Relaxed structures from a DFT study of a Ge vacancy near the interface of SiO2 on relaxed Si0.25Ge0.75(001)

They can include metastable forms and reference structures, such as a clean host or a free molecule. Learned potentials proposed many of the starting structures, and made any amorphous part.

A periodic cell (Ge69H4O72Si66, charge +2), relaxed in r2SCAN:
211
Lattice="11.2212 0 0 0 11.2212 0 0.0683 0.5976 30.4881" pbc="T T T"
H 2.683 8.529 0.01
O 10.604 5.609 0.171
O 11.151 0.35 0.363
Ge 6.674 1.19 0.543
Ge 1.666 7.504 0.504
O 5.384 9.32 0.477
O 3.592 11.142 0.455
Si 4.787 4.839 0.693
Si 6.685 6.395 0.718
Si 0.983 1.524 0.795
Si 10.083 10.422 0.827
Si 9.646 4.521 0.899
Si 5.899 8.389 1.718
Si 2.767 0.403 1.809
Ge 2.918 5.87 1.846
Ge 5.664 2.985 1.951
Ge 0.08 8.716 2.011
Ge 8.367 0.219 2.067
Ge 11.054 3.049 2.11
Ge 8.309 5.774 2.331
Ge 1.444 4.446 3.299
Ge 4.316 7.272 3.279
Ge 7.079 9.831 3.328
Ge 4.174 1.574 3.358
Ge 9.87 7.29 3.429
Ge 1.626 10.08 3.362
Ge 9.773 1.619 3.572
Ge 7.032 4.2 3.593
Si 2.949 3.148 4.644
Si 2.932 8.612 4.744
Ge 5.622 11.306 4.707
Ge 0.041 5.801 4.78
Ge 5.595 5.763 4.777
Si 8.506 8.634 4.836
Ge 0.128 0.214 4.881
Si 8.444 2.946 4.996
Ge 1.488 7.225 6.126
Ge 7.089 7.176 6.145
Si 4.225 9.982 6.136
Ge 7.022 1.482 6.203
Si 4.202 4.371 6.201
Si 9.903 4.352 6.176
Si 9.897 10.001 6.2
Ge 0.107 2.859 7.458
Ge 2.805 11.361 7.531
Ge 5.603 2.943 7.556
Ge 8.483 5.741 7.598
Ge 2.824 5.77 7.568
Ge 0.037 8.577 7.569
Ge 5.631 8.591 7.571
Ge 8.474 11.33 7.598
Ge 1.453 4.289 8.948
Ge 4.176 1.577 8.98
Ge 9.885 1.556 8.967
Ge 7.06 4.321 8.982
Ge 4.231 7.181 8.982
Ge 9.84 7.179 9.007
Ge 7.06 9.939 9.004
Ge 1.443 9.962 9.004
Si 2.847 2.978 10.403
Si 8.49 2.963 10.368
Ge 5.624 5.74 10.387
Ge 11.215 5.695 10.377
Si 2.877 8.568 10.397
Si 8.44 8.57 10.404
Ge 5.631 11.349 10.395
Ge 0.03 11.361 10.431
Ge 1.46 7.122 11.737
Si 9.81 9.943 11.746
Ge 1.47 1.595 11.804
Ge 7.088 1.587 11.769
Si 9.83 4.307 11.776
Si 4.222 4.352 11.766
Ge 7.039 7.169 11.776
Si 4.239 9.95 11.76
Ge 8.433 5.709 13.148
Ge 11.183 8.51 13.08
Ge 0.029 2.993 13.222
Ge 5.67 3.041 13.158
Ge 2.835 5.697 13.204
Ge 5.596 8.559 13.199
Ge 8.482 11.348 13.182
Ge 2.915 11.375 13.159
Ge 1.403 9.931 14.408
Ge 4.357 1.588 14.582
Ge 9.842 1.591 14.634
Ge 9.844 7.068 14.56
Ge 4.145 7.169 14.635
Ge 7.092 9.91 14.586
Ge 1.45 4.33 14.733
Ge 7.008 4.447 14.685
Si 8.52 8.515 15.93
Si 2.67 8.579 15.915
Ge 0.089 11.324 15.936
Si 2.9 2.863 16.038
Si 8.438 3.013 15.99
Ge 5.77 11.358 16.01
Ge 11.248 5.802 16.146
Ge 5.574 5.906 16.142
Ge 3.783 10.351 17.027
Si 2.053 0.845 17.113
Si 10.317 9.503 17.115
Si 0.843 7.825 17.261
Si 7.23 1.548 17.352
Si 4.274 4.288 17.39
Si 7.07 7.38 17.433
Ge 9.915 4.191 17.501
H 10.94 3.139 17.951
O 8.448 0.9 18.269
O 7.751 6.25 18.369
O 3.302 5.088 18.484
O 6.509 8.542 18.455
H 3.984 9.99 18.494
Si 5.556 2.658 18.56
O 9.905 9.94 18.646
O 1.869 0.794 18.765
O 1.038 7.705 18.902
O 4.37 1.591 18.959
Si 8.891 5.498 19.236
Si 9.024 11.087 19.382
O 0.902 5.224 19.647
Si 2.933 1.582 19.711
O 2.286 3.042 19.806
Si 2.392 4.627 19.754
O 9.955 6.615 19.755
O 6.227 3.168 19.939
Si 0.335 6.708 19.976
Si 6.665 9.16 19.956
O 7.712 10.386 20.025
O 9.981 0.628 20.462
O 8.164 4.823 20.52
O 5.217 9.688 20.482
Si 6.714 4.272 21.002
O 5.596 5.44 21.025
O 7.167 8.01 20.999
O 3.186 1.003 21.177
O 3.003 5.109 21.155
O 3.963 7.512 21.249
O 0.674 7.165 21.477
Si 4.234 5.983 21.695
Si 4.421 8.989 21.724
Si 10.563 11.485 21.947
O 3.133 9.833 22.188
O 10.035 9.978 22.167
O 0.953 11.454 22.183
O 6.846 3.519 22.408
Si 2.561 11.345 22.373
Si 6.945 7.99 22.611
O 5.538 8.771 22.907
O 9.925 1.273 23.029
Si 0.516 6.923 23.066
O 6.913 6.474 23.16
O 4.241 5.842 23.306
O 11.028 5.507 23.385
O 8.148 8.682 23.39
Si 9.666 9.16 23.499
O 10.769 8.025 23.715
O 3.106 0.649 23.804
O 1.947 7.008 23.794
Si 6.577 3.068 23.93
O 5.196 2.252 24.083
O 7.732 2.026 24.358
Si 9.344 1.98 24.36
O 9.873 3.483 24.396
Si 3.225 6.314 24.478
Si 10.153 5.026 24.657
Si 7.189 5.938 24.669
O 6.584 4.436 24.822
O 9.679 10.088 24.787
Si 4.082 1.387 24.868
O 8.789 5.87 24.86
O 2.82 5.014 25.335
O 3.939 7.397 25.441
O 9.826 1.24 25.721
O 3.176 2.429 25.704
O 6.535 7.007 25.716
O 4.758 11.584 25.949
O 11.006 5.202 26.02
Si 10.232 10.928 26.004
O 0.625 10.792 26.14
Si 3.228 3.877 26.391
Si 5.194 7.602 26.438
O 5.216 9.164 26.893
O 4.67 4.173 27.065
Si 4.514 10.596 27.217
O 9.579 10.322 27.365
O 2.91 10.462 27.424
Si 1.425 11.051 27.525
O 2.197 3.878 27.617
Si 10.757 5.128 27.6
O 1.317 1.403 27.846
O 5.008 6.71 27.787
O 9.252 5.637 27.96
O 10.955 3.611 28.178
Si 5.247 5.16 28.193
O 6.815 4.774 28.341
O 0.593 6.146 28.317
Si 1.188 2.906 28.387
Si 10.289 9.789 28.706
O 0.631 10.251 28.702
O 5.063 11.188 28.659
O 10.314 8.192 28.926
Si 8.083 5.462 29.05
Si 0.167 7.128 29.53
O 4.534 4.955 29.643
O 7.541 6.857 29.74
H 7.417 2.42 29.822
O 1.585 2.889 29.957
O 9.482 10.431 29.954
O 8.684 4.518 30.254
Si 5.11 11.354 30.282

A periodic cell (Ge69H4O72Si66, charge +2), relaxed in r2SCAN:
211
Lattice="11.2212 0 0 0 11.2212 0 0.0683 0.5976 30.4881" pbc="T T T"
O 10.723 5.431 0.199
O 3.673 0.065 0.318
O 11.181 0.315 0.369
Ge 6.79 1.17 0.51
Ge 1.736 7.406 0.488
O 5.333 9.334 0.461
Si 4.827 4.814 0.705
Si 6.705 6.396 0.712
Si 0.975 1.508 0.842
Si 10.116 10.387 0.83
Si 9.662 4.446 0.944
Si 2.87 0.433 1.72
Si 5.881 8.393 1.684
Ge 5.733 2.934 1.901
Ge 2.922 5.785 1.886
Ge 0.116 8.654 1.984
Ge 8.414 0.177 2.117
Ge 11.015 2.918 2.27
Ge 8.347 5.792 2.315
Ge 1.878 9.86 3.089
Ge 4.219 1.628 3.309
Ge 1.445 4.393 3.331
Ge 4.318 7.252 3.25
Ge 7.037 9.813 3.308
Ge 9.884 7.294 3.45
Ge 7.073 4.189 3.544
Ge 9.781 1.4 3.799
Ge 5.605 0.11 4.675
Si 2.838 3.009 4.726
Ge 0.039 5.786 4.782
Ge 5.616 5.757 4.805
Si 2.957 8.615 4.793
Si 8.485 8.666 4.818
Si 8.441 2.936 5.033
Si 9.798 10.183 6.047
Ge 1.422 1.588 6.064
Ge 1.442 7.264 6.114
Ge 6.943 1.543 6.212
Si 4.163 4.403 6.157
Si 9.851 4.41 6.21
Ge 7.078 7.201 6.155
Si 4.263 10.005 6.157
Ge 11.223 8.748 7.449
Ge 2.81 0.147 7.507
Ge 0.019 2.967 7.528
Ge 2.803 5.816 7.55
Ge 5.639 8.618 7.547
Ge 8.43 0.194 7.577
Ge 5.547 3.016 7.564
Ge 8.46 5.799 7.587
Ge 9.82 7.288 8.949
Ge 4.16 1.623 8.987
Ge 9.833 1.607 8.992
Ge 1.438 4.379 8.976
Ge 7.036 4.372 8.986
Ge 4.215 7.221 8.97
Ge 1.429 10.004 8.987
Ge 7.046 9.978 8.994
Ge 11.196 5.79 10.347
Si 2.812 3.015 10.395
Si 8.458 3.002 10.373
Ge 5.595 5.784 10.378
Si 2.834 8.61 10.375
Si 8.428 8.63 10.386
Ge 5.609 11.41 10.38
Ge 11.233 11.406 10.412
Ge 1.448 7.168 11.738
Si 4.223 9.984 11.736
Si 9.802 9.988 11.737
Ge 1.442 1.635 11.801
Ge 7.066 1.63 11.77
Si 4.2 4.386 11.756
Si 9.805 4.376 11.75
Ge 7.023 7.213 11.759
Ge 5.643 3.073 13.148
Ge 8.411 5.751 13.131
Ge 11.163 8.55 13.075
Ge 2.897 11.412 13.144
Ge 11.223 3.05 13.201
Ge 2.811 5.73 13.192
Ge 5.573 8.601 13.178
Ge 8.464 11.387 13.17
Ge 1.391 9.958 14.396
Ge 4.338 1.624 14.571
Ge 9.823 1.629 14.615
Ge 9.822 7.101 14.55
Ge 4.135 7.197 14.621
Ge 7.073 9.942 14.569
Ge 1.435 4.364 14.721
Ge 6.991 4.48 14.667
Si 8.495 8.546 15.92
Si 2.655 8.603 15.903
Ge 0.07 11.359 15.916
Si 2.876 2.889 16.025
Si 8.417 3.042 15.975
Ge 5.753 11.388 15.995
Ge 11.227 5.831 16.131
Ge 5.559 5.929 16.127
Ge 3.768 10.377 17.011
Si 2.037 0.871 17.094
Si 10.297 9.531 17.099
Si 7.218 1.571 17.342
Si 0.825 7.849 17.254
Si 4.266 4.303 17.372
Si 7.051 7.398 17.426
Ge 9.901 4.211 17.483
H 10.925 3.155 17.922
O 8.434 0.931 18.269
O 7.747 6.272 18.356
Si 5.537 2.666 18.547
O 3.304 5.098 18.477
O 6.48 8.546 18.456
H 3.971 10.016 18.478
O 9.89 9.973 18.63
O 1.846 0.806 18.745
O 4.352 1.595 18.938
O 1.013 7.717 18.896
Si 8.875 5.506 19.225
Si 8.999 11.105 19.378
O 0.893 5.22 19.598
Si 2.916 1.582 19.694
Si 2.384 4.63 19.735
O 2.28 3.046 19.795
O 9.944 6.609 19.76
O 6.193 3.171 19.935
Si 0.327 6.696 19.959
Si 6.639 9.169 19.954
O 7.682 10.4 20.004
O 9.943 0.622 20.483
O 8.139 4.824 20.5
O 5.189 9.689 20.483
Si 6.694 4.27 20.995
O 5.578 5.439 21.033
O 7.155 8.034 21.006
O 2.98 5.114 21.141
O 3.165 0.991 21.155
O 3.945 7.51 21.263
O 0.691 7.102 21.469
Si 4.211 5.978 21.698
Si 4.397 8.991 21.729
Si 10.537 11.457 21.958
O 3.105 9.832 22.188
O 10.057 9.93 22.159
O 0.928 11.469 22.176
O 6.843 3.51 22.397
Si 2.536 11.348 22.36
Si 6.929 8.014 22.618
O 5.514 8.781 22.913
O 9.873 1.204 23.064
O 6.911 6.491 23.149
Si 0.498 6.834 23.05
O 4.211 5.815 23.306
O 11.035 5.402 23.363
O 8.116 8.732 23.404
Si 9.668 9.111 23.485
O 10.688 7.898 23.659
O 3.076 0.66 23.789
O 1.908 6.956 23.82
Si 6.55 3.063 23.919
O 5.165 2.251 24.062
Si 9.305 1.919 24.397
O 7.698 2.026 24.372
O 9.896 3.399 24.459
Si 3.204 6.275 24.491
Si 10.152 4.958 24.646
Si 7.181 5.922 24.647
O 6.539 4.436 24.799
O 8.78 5.797 24.819
O 9.799 9.998 24.791
Si 4.065 1.374 24.856
O 2.816 4.977 25.361
O 3.933 7.36 25.44
O 3.175 2.395 25.735
O 6.546 6.993 25.701
O 9.736 1.141 25.755
O 4.754 11.548 25.903
O 10.997 5.194 26.004
Si 10.251 10.861 26.032
O 0.646 10.838 26.192
Si 3.23 3.844 26.423
Si 5.199 7.577 26.423
O 5.218 9.14 26.866
O 4.676 4.148 27.084
Si 4.538 10.581 27.193
O 9.617 10.185 27.372
O 2.94 10.465 27.46
Si 10.752 5.097 27.584
Si 1.447 11.034 27.586
O 2.213 3.837 27.66
O 5.032 6.69 27.777
O 1.341 1.367 27.987
O 9.251 5.601 27.965
O 10.95 3.574 28.142
Si 5.256 5.144 28.204
O 0.593 6.112 28.296
Si 1.18 2.897 28.44
O 6.818 4.737 28.372
O 5.155 11.181 28.601
Si 10.315 9.703 28.74
O 0.659 10.163 28.718
Si 8.093 5.429 29.067
O 10.32 8.118 29.05
Si 0.197 7.03 29.566
O 4.529 4.973 29.651
O 7.559 6.835 29.734
H 7.604 2.325 29.795
O 1.499 2.966 30.028
O 9.506 10.409 29.956
Si 5.187 11.373 30.22
O 8.699 4.492 30.274
H 2.813 9.015 30.44

A periodic cell (Ge69H4O72Si66, charge +3, net moment 1 μB), relaxed in r2SCAN:
211
Lattice="11.2212 0 0 0 11.2212 0 0.0683 0.5976 30.4881" pbc="T T T"
O 10.737 5.415 0.201
O 3.68 0.067 0.306
O 11.181 0.308 0.366
Ge 6.793 1.161 0.495
Ge 1.742 7.393 0.463
O 5.328 9.33 0.456
Si 4.827 4.802 0.688
Si 6.707 6.385 0.693
Si 0.974 1.502 0.833
Si 10.115 10.38 0.813
Si 9.666 4.436 0.934
Si 2.875 0.428 1.702
Si 5.881 8.383 1.668
Ge 5.736 2.926 1.888
Ge 2.923 5.776 1.868
Ge 0.11 8.637 1.96
Ge 8.412 0.166 2.104
Ge 11.016 2.902 2.276
Ge 8.347 5.784 2.303
Ge 1.901 9.812 3.036
Ge 4.323 7.239 3.233
Ge 4.222 1.622 3.296
Ge 1.446 4.389 3.315
Ge 7.038 9.802 3.292
Ge 9.881 7.286 3.435
Ge 7.074 4.181 3.531
Ge 9.772 1.376 3.799
Ge 5.611 0.107 4.669
Si 2.847 3.017 4.718
Ge 0.042 5.784 4.774
Ge 5.625 5.756 4.786
Si 2.965 8.602 4.774
Si 8.49 8.67 4.81
Si 8.438 2.93 5.02
Si 9.809 10.218 6
Ge 1.454 1.635 6.106
Si 4.173 4.407 6.148
Ge 7.083 7.205 6.139
Ge 1.444 7.264 6.098
Si 4.264 10.003 6.139
Ge 6.942 1.542 6.206
Si 9.848 4.41 6.193
Ge 11.22 8.764 7.423
Ge 2.82 0.148 7.509
Ge 11.225 2.982 7.542
Ge 2.805 5.818 7.543
Ge 5.639 8.614 7.54
Ge 8.432 0.186 7.566
Ge 5.55 3.018 7.564
Ge 8.46 5.801 7.58
Ge 9.826 7.297 8.924
Ge 4.167 1.625 8.986
Ge 9.825 1.601 8.986
Ge 1.444 4.384 8.969
Ge 7.04 4.375 8.978
Ge 4.217 7.219 8.962
Ge 1.429 10.002 8.974
Ge 7.048 9.978 8.981
Ge 11.195 5.8 10.349
Si 2.812 3.016 10.403
Si 8.458 3.002 10.379
Ge 5.597 5.784 10.384
Si 2.833 8.611 10.373
Si 8.431 8.628 10.385
Ge 5.615 11.408 10.385
Ge 11.236 11.406 10.411
Si 9.809 4.379 11.745
Ge 1.452 7.168 11.733
Si 4.223 9.982 11.73
Si 9.804 9.988 11.728
Ge 1.439 1.633 11.797
Ge 7.064 1.63 11.77
Si 4.202 4.385 11.756
Ge 7.027 7.213 11.755
Ge 8.413 5.751 13.142
Ge 11.164 8.551 13.085
Ge 2.897 11.408 13.149
Ge 5.643 3.073 13.163
Ge 11.224 3.05 13.211
Ge 2.809 5.73 13.203
Ge 5.571 8.6 13.186
Ge 8.467 11.386 13.178
Ge 1.394 9.957 14.4
Ge 4.335 1.617 14.575
Ge 9.827 1.627 14.621
Ge 9.825 7.1 14.554
Ge 4.134 7.198 14.627
Ge 7.078 9.937 14.57
Ge 1.435 4.364 14.729
Ge 6.994 4.48 14.677
Si 8.495 8.542 15.93
Si 2.654 8.604 15.915
Ge 0.072 11.353 15.927
Si 2.878 2.883 16.035
Si 8.42 3.043 15.988
Ge 5.752 11.381 16.004
Ge 11.223 5.827 16.149
Ge 5.558 5.928 16.139
Ge 3.771 10.373 17.026
Si 2.04 0.866 17.106
Si 10.293 9.528 17.112
Si 7.22 1.566 17.347
Si 0.823 7.85 17.266
Si 4.262 4.303 17.383
Si 7.049 7.397 17.439
Ge 9.902 4.206 17.505
H 10.929 3.147 17.929
O 8.437 0.927 18.267
O 7.748 6.265 18.355
O 3.298 5.099 18.477
O 6.48 8.547 18.46
H 3.979 10.01 18.49
Si 5.535 2.662 18.556
O 9.882 9.968 18.637
O 1.846 0.799 18.751
O 4.348 1.596 18.944
O 1.015 7.72 18.902
Si 8.872 5.51 19.242
Si 8.994 11.104 19.387
O 0.888 5.223 19.593
Si 2.911 1.582 19.705
Si 2.377 4.629 19.739
O 2.272 3.045 19.784
O 9.944 6.618 19.758
O 6.213 3.17 19.927
Si 0.327 6.698 19.967
Si 6.634 9.17 19.963
O 7.671 10.406 20.003
O 9.941 0.622 20.484
O 8.138 4.831 20.514
O 5.181 9.684 20.483
Si 6.694 4.267 21.004
O 5.57 5.427 21.03
O 7.155 8.034 21.008
O 2.975 5.108 21.143
O 3.159 0.992 21.163
O 3.943 7.502 21.261
O 0.694 7.102 21.473
Si 4.207 5.971 21.701
Si 4.39 8.984 21.731
Si 10.531 11.45 21.961
O 10.048 9.921 22.15
O 3.097 9.825 22.183
O 0.922 11.461 22.176
O 6.838 3.497 22.399
Si 2.528 11.34 22.364
Si 6.926 8.01 22.622
O 5.509 8.776 22.912
O 9.863 1.193 23.065
O 6.907 6.484 23.145
Si 0.496 6.83 23.054
O 4.209 5.808 23.307
O 11.031 5.396 23.355
O 8.113 8.727 23.41
Si 9.665 9.106 23.482
O 10.686 7.895 23.659
O 3.069 0.648 23.792
O 1.905 6.948 23.824
Si 6.544 3.053 23.922
O 5.154 2.25 24.063
Si 9.296 1.911 24.397
O 7.688 2.013 24.376
O 9.883 3.393 24.446
Si 3.2 6.264 24.494
Si 10.147 4.95 24.635
Si 7.181 5.915 24.643
O 6.54 4.43 24.798
O 8.78 5.794 24.815
O 9.806 10.002 24.781
Si 4.06 1.364 24.855
O 2.812 4.962 25.357
O 3.93 7.345 25.446
O 3.167 2.377 25.741
O 6.546 6.985 25.698
O 9.734 1.14 25.758
O 4.753 11.535 25.896
O 10.997 5.179 25.993
Si 10.252 10.86 26.027
O 0.647 10.842 26.195
Si 3.227 3.831 26.418
Si 5.2 7.565 26.422
O 5.218 9.127 26.868
O 4.676 4.135 27.075
Si 4.537 10.569 27.183
O 9.617 10.171 27.361
O 2.942 10.455 27.466
Si 10.752 5.082 27.57
Si 1.449 11.025 27.588
O 2.216 3.828 27.662
O 5.04 6.678 27.778
O 1.347 1.354 28.011
O 9.252 5.587 27.957
O 10.95 3.562 28.137
Si 5.256 5.129 28.193
O 0.59 6.1 28.286
Si 1.181 2.889 28.437
O 6.816 4.717 28.375
O 5.161 11.174 28.59
Si 10.313 9.691 28.728
O 0.658 10.146 28.716
Si 8.094 5.413 29.055
O 10.313 8.107 29.056
O 4.526 4.955 29.642
Si 0.191 7.015 29.553
O 7.564 6.823 29.724
H 7.617 2.323 29.791
O 9.503 10.401 29.945
O 1.49 2.974 30.031
Si 5.191 11.365 30.203
O 8.702 4.482 30.27
H 2.822 9.005 30.426

A periodic cell (Ge69H4O72Si66, charge +4), relaxed in r2SCAN:
211
Lattice="11.2212 0 0 0 11.2212 0 0.0683 0.5976 30.4881" pbc="T T T"
O 10.715 5.48 0.176
O 3.688 0.054 0.317
O 11.189 0.318 0.373
Ge 1.74 7.418 0.441
Ge 6.798 1.16 0.495
O 5.344 9.329 0.463
Si 4.828 4.802 0.668
Si 6.71 6.383 0.678
Si 0.992 1.51 0.809
Si 10.117 10.393 0.808
Si 9.669 4.469 0.894
Si 2.881 0.427 1.703
Si 5.901 8.383 1.67
Ge 2.928 5.793 1.84
Ge 5.732 2.925 1.881
Ge 0.094 8.638 1.954
Ge 8.429 0.18 2.114
Ge 11.044 2.966 2.208
Ge 8.342 5.776 2.297
Ge 1.894 9.796 3.028
Ge 4.33 7.234 3.224
Ge 4.221 1.622 3.295
Ge 1.467 4.404 3.293
Ge 7.06 9.808 3.297
Ge 9.878 7.269 3.427
Ge 7.069 4.175 3.523
Ge 9.805 1.497 3.721
Ge 5.61 0.096 4.674
Si 2.811 2.987 4.72
Ge 5.598 5.73 4.775
Ge 0.043 5.772 4.774
Si 2.969 8.587 4.764
Si 8.476 8.629 4.822
Si 8.441 2.94 5.02
Ge 1.328 1.558 5.993
Si 4.156 4.364 6.138
Ge 1.457 7.234 6.096
Ge 7.051 7.172 6.141
Si 4.249 9.998 6.135
Si 9.767 10.061 6.149
Ge 6.957 1.52 6.194
Si 9.847 4.408 6.199
Ge 2.776 0.161 7.468
Ge 11.226 2.962 7.529
Ge 2.812 5.786 7.547
Ge 5.622 8.601 7.546
Ge 0.026 8.686 7.489
Ge 8.426 0.175 7.599
Ge 5.549 2.991 7.559
Ge 8.448 5.787 7.589
Ge 4.146 1.599 8.963
Ge 9.83 1.598 8.989
Ge 1.437 4.353 8.957
Ge 7.03 4.352 8.977
Ge 4.211 7.196 8.965
Ge 9.814 7.253 8.954
Ge 1.443 9.995 8.976
Ge 7.029 9.956 8.992
Si 2.811 2.999 10.406
Si 8.454 2.984 10.393
Ge 5.595 5.768 10.397
Ge 11.2 5.764 10.372
Si 2.833 8.598 10.383
Si 8.428 8.612 10.403
Ge 5.595 11.399 10.39
Ge 11.236 11.391 10.415
Ge 1.449 7.152 11.733
Si 4.222 9.962 11.737
Si 9.805 9.978 11.731
Ge 1.437 1.617 11.797
Ge 7.052 1.614 11.772
Si 4.197 4.367 11.76
Si 9.805 4.358 11.757
Ge 7.026 7.196 11.764
Ge 11.163 8.542 13.101
Ge 11.227 3.031 13.231
Ge 5.641 3.061 13.181
Ge 2.807 5.719 13.218
Ge 8.414 5.738 13.162
Ge 5.569 8.589 13.203
Ge 2.896 11.395 13.16
Ge 8.465 11.377 13.19
Ge 1.397 9.946 14.406
Ge 4.332 1.601 14.584
Ge 9.825 1.611 14.635
Ge 9.829 7.088 14.563
Ge 4.131 7.189 14.636
Ge 7.084 9.924 14.577
Ge 1.434 4.355 14.742
Ge 6.991 4.47 14.693
Si 8.496 8.53 15.943
Si 2.657 8.598 15.928
Ge 0.076 11.341 15.942
Si 2.88 2.87 16.049
Si 8.425 3.04 16.005
Ge 5.751 11.367 16.02
Ge 11.221 5.816 16.17
Ge 5.555 5.923 16.157
Ge 3.772 10.362 17.049
Si 2.044 0.856 17.125
Si 10.293 9.516 17.125
Si 0.825 7.846 17.277
Si 7.224 1.556 17.353
Si 4.254 4.304 17.396
Ge 9.903 4.199 17.534
Si 7.048 7.394 17.456
H 10.932 3.138 17.947
O 8.443 0.919 18.263
O 7.744 6.254 18.36
O 3.284 5.096 18.48
O 6.486 8.554 18.463
H 3.984 9.997 18.511
Si 5.537 2.661 18.568
O 9.879 9.959 18.643
O 1.85 0.794 18.766
O 1.026 7.723 18.906
O 4.345 1.607 18.959
Si 8.873 5.52 19.26
Si 8.998 11.102 19.395
O 0.881 5.234 19.611
Si 2.907 1.587 19.723
O 9.945 6.638 19.748
O 2.257 3.047 19.784
Si 2.367 4.632 19.753
O 6.247 3.177 19.914
Si 0.327 6.714 19.979
Si 6.638 9.175 19.972
O 7.671 10.413 20.007
O 9.954 0.627 20.475
O 8.148 4.845 20.534
O 5.183 9.688 20.484
Si 6.702 4.271 21.012
O 5.568 5.42 21.018
O 7.16 8.033 21.006
O 2.976 5.109 21.149
O 3.162 1.002 21.178
O 3.95 7.503 21.251
O 0.686 7.14 21.477
Si 4.213 5.974 21.7
Si 4.393 8.983 21.732
Si 10.536 11.458 21.959
O 10.033 9.937 22.149
O 3.1 9.825 22.181
O 0.926 11.455 22.177
O 6.835 3.494 22.399
Si 2.531 11.337 22.373
Si 6.929 8.004 22.623
O 5.514 8.773 22.91
O 9.873 1.217 23.049
O 6.906 6.477 23.14
Si 0.502 6.87 23.062
O 11.027 5.44 23.349
O 4.221 5.818 23.305
O 8.12 8.71 23.41
Si 9.661 9.127 23.49
O 10.716 7.946 23.686
O 3.075 0.642 23.8
O 1.921 6.969 23.811
Si 6.551 3.052 23.927
O 5.159 2.255 24.068
Si 9.306 1.936 24.38
O 7.695 2.008 24.374
O 9.864 3.429 24.402
Si 3.207 6.276 24.486
Si 10.145 4.977 24.623
Si 7.185 5.921 24.644
O 6.559 4.429 24.801
O 8.785 5.827 24.822
O 9.764 10.046 24.778
Si 4.064 1.369 24.857
O 2.81 4.97 25.338
O 3.93 7.352 25.448
O 9.779 1.19 25.743
O 3.165 2.383 25.735
O 6.542 6.989 25.697
O 4.76 11.546 25.903
O 11.004 5.173 25.982
Si 10.253 10.896 26.013
O 0.649 10.828 26.177
Si 3.226 3.841 26.398
Si 5.2 7.573 26.421
O 5.218 9.134 26.87
O 4.676 4.145 27.056
Si 4.54 10.575 27.182
O 9.608 10.235 27.358
O 2.943 10.47 27.468
O 2.215 3.85 27.644
Si 10.758 5.1 27.557
Si 1.448 11.037 27.567
O 5.037 6.687 27.78
O 9.259 5.611 27.94
O 1.331 1.372 27.967
O 10.956 3.59 28.153
Si 5.257 5.135 28.175
O 0.592 6.131 28.267
Si 1.187 2.902 28.413
O 6.819 4.727 28.354
O 5.165 11.173 28.595
Si 10.306 9.734 28.712
O 0.653 10.18 28.713
Si 8.095 5.428 29.027
O 10.305 8.146 29.02
Si 0.181 7.058 29.517
O 4.534 4.946 29.629
O 7.566 6.833 29.712
H 7.633 2.331 29.802
O 9.497 10.424 29.945
O 1.526 2.959 30.005
O 8.705 4.498 30.245
Si 5.198 11.36 30.202
H 2.823 9.043 30.436
